DFT results

Formula; Symmetry; Functional; Result
Fe4 In1 Y4; No. 12; r²SCAN; "C44 46.1 GPa; C55 19.3 GPa; C66 32.9 GPa; C15 -1.5 GPa; C25 -2.0 GPa; C35 -5.2 GPa"
Mo2 Ti2 V1; No. 166; r²SCAN; "C11 225 GPa; C12 142 GPa; C13 136 GPa; C33 255 GPa; C44 65.2 GPa; C14 21.7 GPa"
Cl1 Er1 O3 Se1; No. 62; r²SCAN; "C11 40.2 GPa; C12 13.2 GPa; C13 40.5 GPa; C22 178 GPa; C23 28.4 GPa; C33 124 GPa"
Ag1 Ca2 Mg1 N1; No. 123; r²SCAN; "C11 110 GPa; C12 23.6 GPa; C13 38.3 GPa; C33 119 GPa; C44 30.1 GPa; C66 27.2 GPa"
double perovskite Sr2CaUO6; -; r²SCAN; "C44 59.0 GPa; C55 50.9 GPa; C66 47.6 GPa; C15 -2.1 GPa; C25 -5.6 GPa; C35 9.5 GPa"
F6 Ga1 Pd1; No. 2; r²SCAN; "C24 -26.8 GPa; C25 10.9 GPa; C26 -5.1 GPa; C34 5.7 GPa; C35 -6.0 GPa; C36 -6.1 GPa"
Co1 F6 Ru1; No. 1; r²SCAN+U; "C24 0.0 GPa; C25 1.1 GPa; C26 -9.1 GPa; C34 -2.9 GPa; C35 1.1 GPa; C36 0.2 GPa"
C10H28Co2N2O18; P-1; r²SCAN+U+rVV10; "C45 -1.6 GPa; C46 0.3 GPa; C56 0.1 GPa"
C20H16N2O8; No. 2; r²SCAN+rVV10; "C44 8.9 GPa; C55 7.0 GPa; C66 10.4 GPa; C14 0.6 GPa; C15 1.2 GPa; C16 -3.1 GPa"
Cr5 O10 P2; No. 2; r²SCAN+U; "C11 91.4 GPa; C12 57.1 GPa; C13 59.0 GPa; C22 198 GPa; C23 74.1 GPa; C33 170 GPa"
TaNbNiPt; P4mm; r²SCAN; "C11 283 GPa; C12 213 GPa; C13 177 GPa; C33 341 GPa; C44 106 GPa; C66 109 GPa"
Fe1 La5 O16 Re3; No. 2; r²SCAN+U; "C44 64.4 GPa; C55 71.1 GPa; C66 71.7 GPa; C14 6.3 GPa; C15 -0.7 GPa; C16 -12.6 GPa"